Calculated properties

Cs4H4Se3SO16 (P1)
functional: PBE
mixing enthalpy with respect to P21/c CsHSO4 and P21/c CsHSeO4: 0.642 meV atom⁻¹